DFT results

* VMo2NbSe8 (P-6m2): PBEsol+DMFT largest persistent d-electron local moment in the paramagnet 0.652 Bohr magnetons, largest equal-time local magnetic moment of any d shell 1.904 Bohr magnetons
* Sr$_2$Rh$_3$PdGe$_4$ (P$\bar{4}$m2), neutral rhodium monovacancy (5-fold site), 30-atom cell, from the pure elements: DFT (r2SCAN) formation energy E$_f$ 1.50 eV